DFT results

Task: estimate the PBE0-D3(BJ) result for gaseous CoI(CO)4.
Answer: Co-I bond length (central atom to ligand) 2.583 Å, r_min(Co–C), centre to ligand 1.750 Å, maximum centre–ligand Co–C bond distance 1.805 Å, IAO charge on the central Co 0.64 e and Bader charge of the central Co atom 0.62 e